Simulation summary

| Compound | Space group | System | Method | Remark | Result |
|---|---|---|---|---|---|
| amorphous In-Ga-Zn oxide (In:Ga:Zn = 5:1:6) | - | Zn atom (bonded to 4 O; 3.54 Å from the defect) at an O vacancy with one H 3.7 Å away (charge -1; as H on metal; the missing O was bonded to 2 In and 2 Zn; the metals nearest to the vacant site are Zn at 1.8 Å, In at 2.0 Å, Zn at 2.3 Å, In at 2.7 Å and In at 3.4 Å) | DFT-r2SCAN | such values missed their lab check; a learned potential made the glass; it may ionize in a larger cell; metals trap two of the electrons, and in HSE06 such forms are almost never as stable as charge +1 | ⁶⁷Zn C_Q 13.2 MHz; quadrupolar asymmetry parameter η$_Q$ 0.58 |
| SiO$_2$(101) (α-cristobalite, 4.9 single silanols/nm²) | - | band of the antisymmetric C-H stretch of CH3 bonded to N (the lower in wavenumber of 2 such; 6 modes per cell) at the reacting site after the step O-H* + HfCp(NMe2)3 → O-Hf(NMe2)3* + CpH, cell area 1.6 nm² | DFT-PBEsol | such values missed their lab check in r2SCAN+rVV10; the product may have lower forms | harmonic band position averaged over modes with intensities as weights 2914 cm-1 |
| NbC | #225 | Mn diffusing by the vacancy mechanism, substituting for Nb, as a complex with a vacant Nb site | RPBE on r²SCAN geometries | not checked against measurements; the ideal crystal is unstable in this method; activation energies built on it missed their lab check | E$_m$ (3D) 4.19 eV; highest saddle-point energy for solute jumps, relative to the most stable solute–vacancy pair 2.06 eV |
| NH$_2$/NH-terminated β-Si$_3$N$_4$(0001) with 6.0 NH$_2$ nm⁻² and 6.0 NH nm⁻² | - | C atom (in a molecule with no bond to the surface; bonded to 3 H and O; one of 3 alike) of intact adsorbed SiPh(OMe)3, coverage 0.67 × 10¹⁴ cm⁻² | r²SCAN on r²SCAN+rVV10 geometries | - | C Bader charge (ground state) 0.49 e; final-state Bader charge of C, including the core-hole charge -0.57 e; Bader electrons gained by the adsorbate upon core-hole creation (overestimates the charge transfer) 0.05; max–min spread in initial-state C 1s chemical shifts among like atoms 0.19 eV |
| indium zinc oxide (amorphous, 1 In per 5 Zn) | - | Zn atom (neighbours O at 1.98, 2.02, 2.02 and 2.49 Å; H at 1.71 Å; nearest metal Zn at 3.12 Å; 1.71 Å from the defect) at interstitial H (charge -1; as H on metal; nearest metals Zn at 1.7 Å, In at 1.9 Å, In at 2.8 Å, Zn at 2.8 Å and Zn at 2.9 Å) | DFT-r2SCAN | not checked against measurements; a learned potential made the glass; usually not the lowest form at this charge; without the cell's charged background, about 0.2 eV higher per unit of positive charge; with the core hole its sign may differ | Zn 1s binding energy shift in the initial-state approximation, relative to the Zn mean in the pristine film 0.00 eV; change in the atom's initial-state Zn 1s binding energy on introducing the defect 0.13 eV |
| H$_2$O adsorbed on Mo(110) already carrying 1.7 C$_6$H$_6$ adsorbates per square nanometre | - | surface cell area 1.75 nm² | RPBE//rev-vdW-DF2 | the same calculation in rev-vdW-DF2 missed its lab check on clean surfaces | E$_{ads}$ (negative if bound) -0.11 eV |
| supported Re4 cluster on the bare (10-10) facet of ZnO in the wurtzite (B4) structure | - | lowest-lying isomer found, unreacted with the support | rev-vdW-DF2 | the same calculation in r2SCAN+rVV10 missed its lab check; rests on an intact structure that is metastable against reacting with the surface; a cluster reacted with the surface in this method | energy released per atom when isolated adatoms aggregate into the cluster (positive if exothermic) 3.26 eV; adatom detachment energy (one atom, final state an isolated adatom) 4.99 eV; E$_f$/atom, referenced to the bulk metal 2.93 eV; energy released per atom on forming the adsorbed cluster from free gas-phase atoms (positive if exothermic) 5.15 eV; E$_{frag}$ (2 + 2 atoms, fragments adsorbed) 3.95 eV |
| adsorbate-free Au(111) surface | - | ordered monolayer of the phosphonic acid C6H6F9O3P (R-PO(OH)2 → RPO3H* + ½ H2, R = 1H,1H,2H,2H-perfluorohexyl) | rev-vdW-DF2 | not checked against measurements; without the herringbone reconstruction; a small difference, which magnifies errors | energy change per molecule added on taking the packing density from 2.29 to 2.75 per nm² (negative if energy is released) -0.7 eV; energy change per molecule added on taking the packing density from 2.75 to 3.43 per nm² (negative if energy is released) -0.8 eV |
| cuprite Cu$_2$O | - | Zn incorporated on the Cu sublattice, total magnetization (μB): 0 for q = +1, 1 for q = 0 | DFT-r2SCAN | this method missed its lab check | (+/0) donor level above the valence band 0.46 eV; (+/0) donor level below the conduction band 0.33 eV |
| GaP | - | Cl incorporated on the P sublattice, total magnetization (μB): 1 for q = +1, 0 for q = 0 | DFT-r2SCAN | one charge is never the lowest (negative U); one vibration describes it poorly; such values missed their lab check | effective phonon energy at charge +1, +1/0 configuration coordinate 13 meV; mean number of phonons emitted (Huang–Rhys factor) on relaxing in charge state 0 from the charge +1 geometry 22; effective phonon energy at charge 0, +1/0 configuration coordinate 18 meV |
| anatase TiO$_2$ (I41/amd) with a 3.12% Cl fraction on the O sublattice (1.8×10²¹ cm⁻³) | - | q = 0 dopants in a periodic supercell, undoped-host r2SCAN lattice parameters, site symmetry C$_s$, scalar-relativistic | HSE06 on r²SCAN geometries | not checked against measurements | Fermi-surface band velocity as a fraction of the undoped band's, corrected for folding by the dopant superlattice 0.93; unfolded spectral weight at the Fermi wave vector k$_F$ 87 %; Cl band character at E$_F$ 0.2 %; contribution of the replaced host atom to the band at the Fermi surface before doping 0.1 % |
| NbN | #187 | Ge diffusing by the vacancy mechanism, substituting for N, as a complex with a vacant N site | optB86b-vdW on r²SCAN geometries | not checked against measurements; a structure wasn't relaxed in its final electronic state | impurity–vacancy binding energy (positive if attractive) 0.34 eV |
| gas-phase reaction of RuF₅ with CH₃CH(CH₃)OH to form Ru(CH₃CH(CH₃)O)F₄ by proton transfer and HF elimination | - | - | PW6B95-D3(BJ)//ωB97X-D3(BJ) | the same calculation in ωB97M-V missed its lab check on transition metals' reaction enthalpies | molar reaction enthalpy Δ$_r$H at T = 298 K -83.2 kJ mol⁻¹ |
| α-AlF$_3$(01-12) at the hexacoordinated surface site | - | reaction Al* + F* + CH4(g) → Al(CH3)* + HF(g) at a top Al atom (originally bonded to 6 F), 1.92 nm² surface cell | rev-vdW-DF2//r²SCAN+rVV10 | not checked against measurements | reaction energy for uptake of the ligand 2.01 eV |
| 4H-SiC | P63mc | P on Si's site next to Sc on Si's site, in its lowest form at each charge | DD-r²SCAN | not checked against measurements | lowest principal elastic dipole moment at charge 0 (positive sign: defect expands the lattice) 5.0 eV; second-largest principal component of the elastic dipole tensor for charge state 0 (positive if the defect expands the lattice) 11.0 eV; largest principal value of the elastic dipole tensor in charge state 0 (positive for lattice expansion) 14.8 eV |
| BN | F-43m | recoiling B atom, bonded to 4 N, 184-atom cell at 0 K, kicked along [0.27 -0.77 1], 48° from pointing at a bonded neighbour, on a line that passes 0.6 Å from the B atom 2.5 Å ahead, one trajectory after a recoil of 117 eV | r²SCAN molecular dynamics | - | instantaneous KE of the primary recoil (t = 23.05 fs) 11.79 eV; instantaneous KE of the primary recoil (t = 34.4 fs) 3.19 eV; instantaneous KE of the primary recoil (t = 51.1 fs) 0.33 eV; instantaneous KE of the primary recoil (t = 76.34 fs) 1.25 eV; instantaneous KE of the primary recoil (t = 114.18 fs) 0.51 eV; instantaneous KE of the primary recoil (t = 172.81 fs) 0.43 eV |
| cubic BN (F-43m) containing 5.3×10²¹ cm⁻³ substitutional Si on B sites (6.25% site fraction) | - | non-SOC calculation, ordered array of neutral impurities, host at its undoped r2SCAN lattice constants | HSE06 on r²SCAN geometries | this method missed its lab check | m*$_{opt}$ (undoped host, rigid bands, same electron concentration) 0.468 m_e; unscreened free-carrier plasma energy from rigid filling of the undoped host's conduction bands to the same electron concentration 3.96 eV |
| Si dangling bond back-bonded to two N and one O near the Si$_4$O$_5$N$_2$/Si(001) interface | - | 1.9 Å into the amorphous Si4O5N2 from interface 1, total charge 0, reaction: Si-F + H2O → Si-OH + HF | RPBE | one path at one site in one model; not checked against measurements | E$_a$ (forward) 2.09 eV; E$_{TS}$ − E$_{FS}$ 1.83 eV; ΔE$_{rxn}$ 0.26 eV |
| Fe at the Cu(111)/bcc Ta(110) coincidence interface | - | 1 solute per 0.78 nm², 14:10 surface unit cell match, twist angle 10.2°, Ta strain 3.1% and -2.7% | DFT-r2SCAN | not checked against measurements; an idealized interface, with no sites tried inside the Ta | segregation energy at the preferred site with respect to the substitutional position in bulk Cu (negative = exothermic) -0.33 eV |
| bixbyite In$_2$O$_3$ | #206 | N–N defect pair ($\mathrm{N_{O}}$–$\mathrm{N_{O}}$), charge +2, spin 1, about C2 symmetry, nucleus: O with 4 In at 2.10 to 2.28 Å, 3.25 Å from the atom with the most spin, mean of 2 alike | DFT-HSE06 | - | p-orbital spin population in the atom's PAW sphere 0.011 electrons |
| reaction Ir(hfac)(CO)2* → Ir(CO)2* + hfac* on Ir(111) precovered with 5.6 NH per nm² | - | 1.61 nm² cell, hfac: hexafluoroacetylacetonate | rev-vdW-DF2 | this method missed its lab check on clean surfaces' barriers; the layer rearranges into a lower form than its reference; the layer has a lower arrangement that the search missed; the barrier may be too high, as the path starts above the reactants' lowest state; counts from the reactant's rearranged layer; the top may be too high, as its layer is in a higher form than the reactant's; the search may have missed a lower arrangement of the layer | activation energy (E$_a$) relative to the adsorbed reactant state 1.63 eV |
| amorphous In-Ga oxide (In:Ga = 1:2) | - | O atom (bonded to 1 In and 3 Ga; 3.07 Å from the defect) at an O vacancy (charge 0; the missing O was bonded to 3 Ga; nearest metals Ga at 1.5 Å, Ga at 1.5 Å, Ga at 2.4 Å, Ga at 3.0 Å and Ga at 3.0 Å) | DFT-r2SCAN | not checked against measurements; a learned potential made the glass; with the core hole its sign may differ | O 1s binding energy shift in the initial-state approximation, relative to the O mean in the pristine film 0.64 eV; change in the atom's initial-state O 1s binding energy on introducing the defect -0.09 eV |
| Cl atom loss from gaseous ZrCl$_3$(NSi$_2$H$_6$) upon electron attachment, with rearrangement of the ZrCl$_2$(NSi$_2$H$_6$)⁻ fragment | - | - | CCSD(T)//ωB97X-D3(BJ) | not checked against measurements | reaction threshold energy from thermochemistry at 0 K 3.56 eV |
| outward diffusion of O at the stepped Rh(211) surface | - | the most weakly bound atom of an adsorbed layer of 9.9 O atoms/nm² (7 per cell), with the others left on the surface, from its most stable site up to 2.15 Å deep to that on the surface | r²SCAN+rVV10 + harmonic transition-state theory on rescaled rev-vdW-DF2 geometries and vibrations | not checked against measurements; the slab may have a lower magnetic state; metastable, as a structure with another adatom moved lies lower; rough, as the saddle is mainly a motion of other atoms; the saddle leads to a state with another adatom moved; almost no barrier, so only a formal rate | log10 k (k in s⁻¹) at 200 °C 13.0; log10 k (k in s⁻¹) at 300 °C 13.0; log10 k (k in s⁻¹) at 400 °C 13.1 |
| reaction Hf(HCl)Cp(NH)Cl* → HfCp(NH)Cl* + HCl* on Hf/N-terminated HfN(100) | - | - | optB88-vdW//rev-vdW-DF2 | the same calculation in rev-vdW-DF2 missed its lab check; only an estimate, as no saddle converged; a reactant or product has no intact minimum | activation energy (E$_a$) relative to the adsorbed reactant state 0.14 eV |
| RuSi | #221 | Be diffusing by the vacancy mechanism, Si sublattice, paired with V_Si, rich limits at the elemental references or the onset of spontaneous vacancy formation, other compounds not considered | PBEsol on r²SCAN geometries | the same calculation in r2SCAN missed its lab check; may not be converged with the cell's size; diffusion in real samples may be far faster | activation energy of diffusion with equilibrium vacancies, Ru-rich 2.37 eV; activation energy of diffusion with equilibrium vacancies, Si-rich 3.29 eV |
| interstitial O near the SiO$_2$/Si$_{0.5}$Ge$_{0.5}$(001) interface, with the Si$_{0.5}$Ge$_{0.5}$ strained to Si | - | 8.6 Å into the Si0.5Ge0.5 from interface 1, bonded to 2 Si at charge 0 | TASK | one site in one model; shallow levels aren't counted | defect charge q stable over the whole Si$_{0.5}$Ge$_{0.5}$ bandgap 0.00 e |
| Zn_Ru in a-Ru$_{50}$Ta$_{50}$ | - | averaged over sites | DFT-r2SCAN | this method missed its lab check; a learned potential made the glass; only 2 sites gave a value; sites were chosen for an easy hop of the host's atom | relative activation energy for vacancy hopping vs Ru (barrier difference less binding) -0.05 eV |
| perovskite BaTiO3 with 2 Sr for Ba and 2 Hf for Ti in 8 formula units | - | one quasi-random cell, stress-free | HSE06 on r²SCAN+rVV10 geometries | not checked against measurements | E − 0.75 E(perovskite BaTiO$_3$) − 0.25 E(perovskite SrHfO$_3$) -7.2 meV per formula unit |
| sapphire (Al$_2$O$_3$) | - | Si–C defect pair ($\mathrm{Si_{Al}}$–$\mathrm{C_{O}}$), charge 0, C1 symmetry, local vibrational mode: the only one, mainly a stretch of Si-C | PBEsol at r²SCAN's lattice | its lab check passed, but had no case like this | ω$_{harm}$ 996 cm-1 |
| monoclinic HfO2 | P21/c | Sc on Hf's site next to Ta on Hf's site, charge +1, spin 1/2, about C1 symmetry, nucleus: Ta with 7 O at 1.94 to 2.23 Å, part of the defect, 5.35 Å from the atom with the most spin | DD-PBE0 on HSE06 geometries | transition-metal guests' couplings missed their lab check; the PAW potential made test molecules' isotropic parts too large; the isotropic part lacks core polarization | ¹⁸¹Ta isotropic hyperfine constant a -0.28 MHz |
| indium zinc oxide (amorphous, 2 In per 1 Zn) | - | O atom (of a hydroxyl; neighbours Zn at 1.96 Å (which has 4 O), In at 2.12 Å (6 O); H at 0.990 Å; 0.99 Å from the defect) at interstitial H (charge -1; as a hydroxyl; nearest metals In at 2.5 Å, Zn at 2.5 Å, In at 2.6 Å, In at 2.7 Å and In at 3.0 Å) | DFT-r2SCAN | such values missed their lab check; a learned potential made the glass; it may ionize in a larger cell; metals trap two of the electrons, and in HSE06 such forms are almost never as stable as charge +1; the sign means little, as η is near 1 | oxygen-17 quadrupolar coupling C_Q -4.08 MHz; quadrupolar asymmetry parameter η$_Q$ 0.94 |